First-principles data

compound & system & functional & remark & infrared intensity (per cell, summed over both in-plane directions) [km/mol] \\
\hline
α-cristobalite SiO2(101) surface with 4.9 single silanol groups per nm² & band of the O-H stretch of weakly hydrogen-bonded OH bonded to Si (2 modes per cell) at the reacting site before the step O-HfCl3* + H2O2 → O-HfCl2(OOH)* + HCl (earlier: HfCl4 binds at O-H and loses Cl as HCl), cell covering 1.6 square nanometres & PBEsol & not checked against measurements; rough, from few k-points & 660 \\